{"formula": "SiMe3(NHSiMe3) adsorbed on β-Si3N4(0001) with 6.0 F and 6.0 NH per nm²", "case": "coverage 0.67 per nm², intact", "xc": "ωB97M-V//r2SCAN+rVV10", "remark": "not checked against measurements", "E_slab+ads − E_slab − E_ads,free [eV]": -0.63}
{"formula": "aniline adsorbed on fluorinated monoclinic HfO2(-111), with 18.3 F per nm²", "case": "coverage 0.76 per nm², intact", "xc": "r2SCAN+rVV10", "remark": "not checked against measurements; the surface is metastable, as it has a lower form; a bond of the surface opens", "E_slab+ads − E_slab − E_ads,free [eV]": -1.57}
{"formula": "EtI adsorbed on bare β-Mo2N(001)", "case": "coverage 0.69 per nm², intact", "xc": "vdW-DF2", "remark": "the same calculation in r2SCAN+rVV10 missed its lab check; the surface is metastable, as it has a lower form; at best metastable, as a reacted form is lower in r2SCAN+rVV10", "E_slab+ads − E_slab − E_ads,free [eV]": -0.85}
{"formula": "EtSH adsorbed on chlorinated rutile TiO2(110), with 2.6 terminal Cl and 2.6 bridging Cl per nm²", "case": "coverage 0.87 per nm², intact", "xc": "RPBE-D3//r2SCAN+rVV10", "remark": "not checked against measurements; depends on the slab's thickness", "E_slab+ads − E_slab − E_ads,free [eV]": -1.11}
{"formula": "AlMe3 adsorbed on Si(111), with one OH on each top Si atom", "case": "coverage 0.87 per nm², intact", "xc": "ωB97M-V//r2SCAN+rVV10", "remark": "not checked against measurements; an idealized termination; counts from the monomer, though the vapour can be largely dimers", "E_slab+ads − E_slab − E_ads,free [eV]": -1.12}
{"formula": "Ir(EtCp)(chd) adsorbed on Ir(211)", "case": "chd: 1,3-cyclohexadiene", "xc": "optB88-vdW//rev-vdW-DF2", "remark": "the same calculation in rev-vdW-DF2 missed its lab check", "chemisorption or physisorption energy (negative if bound) [eV]": -4.84, "formation energy, ΔE_form, using solid Ir, CH₄ gas and H₂ gas as references [eV]": 9.36}
{"formula": "PtO2 adsorbed on Pt(111)", "xc": "RPBE//rev-vdW-DF2", "remark": "the same calculation in rev-vdW-DF2 missed its lab check", "chemisorption or physisorption energy (negative if bound) [eV]": -1.76, "formation energy, ΔE_form, using solid Pt, H₂O gas and H₂ gas as references [eV]": 3.69}
{"formula": "benzaldehyde adsorbed on diamond(100)-(2×1), with one H on each dimer atom", "case": "coverage 0.99 per nm², intact", "xc": "rev-vdW-DF2//r2SCAN+rVV10", "remark": "not checked against measurements", "E_slab+ads − E_slab − E_ads,free [eV]": -0.47}
{"formula": "ZrCl₄ adsorbed on the hydroxylated (0001) surface of α-Al₂O₃, with 15.3 bridging OH groups per nm²", "case": "coverage 0.73 per nm², intact", "xc": "RPA+rSE@PBEsol//r2SCAN+rVV10", "remark": "not checked against measurements", "E_slab+ads − E_slab − E_ads,free [eV]": -2.67}
{"formula": "Si₂Cl₆ adsorbed on bare bixbyite-structured In₂O₃(111)", "case": "coverage 0.56 per nm², intact", "xc": "RPBE-D3//r2SCAN+rVV10", "remark": "not checked against measurements; at best metastable, as a reacted form is lower in r2SCAN+rVV10", "E_slab+ads − E_slab − E_ads,free [eV]": -0.77}
{"formula": "SiH₂I₂/Co(0001), clean surface", "case": "coverage 1.19 per nm², intact", "xc": "r2SCAN+rVV10", "remark": "this method missed its lab check; at best metastable, as a reacted form is lower in r2SCAN+rVV10", "E_slab+ads − E_slab − E_ads,free [eV]": -1.15}
{"formula": "Hf(NMe2)4 adsorbed on Ge(100)-(2×1), with one H on each dimer atom", "case": "coverage 0.78 per nm², intact", "xc": "r2SCAN+rVV10", "remark": "not checked against measurements", "E_slab+ads − E_slab − E_ads,free [eV]": -0.70}
{"formula": "SiH₄ coadsorbed with a pre-existing acetylacetonate adlayer (1.9 acac per nm²) on a Ni/Si-terminated NiSi(111) slab", "case": "1.54 nm² cell, acac: acetylacetonate", "xc": "optB88-vdW//rev-vdW-DF2", "remark": "the same calculation in rev-vdW-DF2 missed its lab check on clean surfaces", "chemisorption or physisorption energy (negative if bound) [eV]": -0.39}
{"formula": "H₂S on hydroxylated SrO-terminated tetragonal SrTiO₃(001) with 3.3 μ2-OH (Sr–OH–Sr) and 3.3 lattice OH per nm²", "case": "coverage 0.83 per nm², intact", "xc": "rev-vdW-DF2//r2SCAN+rVV10", "remark": "not checked against measurements; the real surface's reconstruction is left out; the surface is metastable, as it has a lower form; at best metastable, as a reacted form is lower in r2SCAN+rVV10", "E_slab+ads − E_slab − E_ads,free [eV]": -0.60}
{"formula": "acetylacetone (enol) adsorbed on fluorinated wurtzite ZnO(10-10), with 11.9 F per nm²", "case": "coverage 0.75 per nm², intact", "xc": "RPBE-D3//r2SCAN+rVV10", "remark": "not checked against measurements; the surface is metastable, as it has a lower form; at best metastable, as a reacted form is lower in r2SCAN+rVV10; a bond of the surface opens", "E_slab+ads − E_slab − E_ads,free [eV]": -0.98}
{"formula": "CH3OH adsorbed on Ru(0001) precovered with 11.8 O per nm²", "case": "1.02 nm² cell", "xc": "RPBE//rev-vdW-DF2", "remark": "the same calculation in rev-vdW-DF2 missed its lab check on clean surfaces", "chemisorption or physisorption energy (negative if bound) [eV]": 0.02, "change in adsorbate binding energy from the clean surface (positive = weakened, negative = strengthened) [eV]": 0.14}
{"formula": "hexafluoroacetylacetone (enol) adsorbed on α-quartz SiO2(0001) with 9.7 geminal silanols per nm²", "case": "coverage 0.70 per nm², intact", "xc": "RPBE-D3//r2SCAN+rVV10", "remark": "the same calculation in r2SCAN+rVV10 missed its lab check", "E_slab+ads − E_slab − E_ads,free [eV]": -0.34}
{"formula": "Al(CH₃)Cl₂* on Al/Sc-terminated Al₃Sc(111)", "xc": "rev-vdW-DF2", "remark": "this method missed its lab check", "chemisorption or physisorption energy (negative if bound) [eV]": -1.70, "energy of formation from Al(s), CH₄(g), HCl(g) and H₂(g) [eV]": -3.23}
{"formula": "CF3COOH adsorbed on bare Cu2O(111)", "case": "coverage 0.81 per nm², intact", "xc": "HSE06-D3//r2SCAN+rVV10", "remark": "not checked against measurements; at best metastable, as a reacted form is lower in r2SCAN+rVV10", "E_slab+ads − E_slab − E_ads,free [eV]": -0.81}
{"formula": "SiF₂ on the (111) surface of molybdenum", "xc": "rev-vdW-DF2", "remark": "this method missed its lab check", "chemisorption or physisorption energy (negative if bound) [eV]": -3.01, "formation energy relative to HF(g), SiH₄(g) and H₂(g) [eV]": -4.10}
{"formula": "CH₄ on the (111) surface of rhodium", "xc": "r2SCAN+rVV10//rev-vdW-DF2", "remark": "the same calculation in rev-vdW-DF2 missed its lab check; the slab's lower magnetic state isn't used", "chemisorption or physisorption energy (negative if bound) [eV]": -0.21}
{"formula": "SiHCl₃ adsorbed on the O-precovered (7.7 nm⁻²), Co/Si-terminated CoSi(100) surface", "case": "1.17 nm² cell", "xc": "optB88-vdW//rev-vdW-DF2", "remark": "the same calculation in rev-vdW-DF2 missed its lab check on clean surfaces; the surface itself rearranges; the layer rearranges into a lower form than its reference; an adsorbed state may be short-lived; it may split as it lands; the layer has a lower arrangement that the search missed", "chemisorption or physisorption energy (negative if bound) [eV]": -0.92}
{"formula": "CH4 adsorbed on Al/Rh-terminated RhAl(110)", "xc": "optB88-vdW//rev-vdW-DF2", "remark": "the same calculation in rev-vdW-DF2 missed its lab check", "chemisorption or physisorption energy (negative if bound) [eV]": -0.16}
{"formula": "HMe-amd adsorbed on Si-terminated IrSi(011) (axes b < a < c)", "case": "HMe-amd: N,N'-dimethylacetamidine", "xc": "r2SCAN+rVV10//rev-vdW-DF2", "remark": "the same calculation in rev-vdW-DF2 missed its lab check", "chemisorption or physisorption energy (negative if bound) [eV]": -2.53, "formation energy relative to CH₄(g), NH₃(g) and H₂(g) [eV]": 2.62}